DFT results

Ba2Ag2Te3 (space group C2/m)
functional: HSE06
calculated direct gap E_g^dir: 2.05 eV

SrRh2As2 (space group I4/mmm)
functional: r²SCAN
crystallographic density D_x: 7.38 g/cm3
E_compound − E_competing phases: 7 meV per atom
energy of cohesion: 4.57 eV per atom
total DOS at the Fermi energy: 0.60 per eV per atom